DFT results

[HSE06] Fe2BiSbO8 (space group Immm) (remark: not the ground state; doubtful: the cell and its end members may not have kept one structure): energy of mixing from FeBiO4 and FeSbO4 in the Cmmm structure = 3.544 meV/atom